First-principles data

[harmonic transition-state theory on RPBE//rev-vdW-DF2] CH3C(C)C(CH3)CHO(a) → CH3C(C)C(CH3)CO(a) + H(a) on the Ru(10-15) facet: log10 of the rate constant of the forward reaction in s⁻¹ at 200 °C = 5.6, log10 of the rate constant of the forward reaction in s⁻¹ at 300 °C = 7.0, log10 of the rate constant of the forward reaction in s⁻¹ at 400 °C = 7.9, log10 k_b (s⁻¹ per site, unit coverages) at 300 °C = 3.2